Calculated properties

Within r²SCAN, the (100) surface of FeB-type TiSi (Pnma) (6.5 Å film) is found to have an electron affinity χ of 2.93 eV.